| Crystal | Symmetry | System | Functional | D(E) averaged from about 0.4 eV below to about 0.4 eV above EF [states/eV per atom] |
|---|---|---|---|---|
| Pt3Ag | C2/m | neutral antisite silver on the platinum sublattice (next to 3 Ag and 9 Pt), calculated in a cell of 36 atoms | DFT-HSE06 | 0.692 |
| La4InTe3 | I4/mmm | - | DFT-HSE06 | 0.333 |